| Crystal | Symmetry | Method | Remark | Energy of mixing from Ba and Cs in the Im-3m structure [meV/atom] |
|---|---|---|---|---|
| Cs₃Ba | Fm3̄m | PET-OMat-S (machine-learned potential) | doubtful: the cell and its end members may not have kept one structure | 137.9 |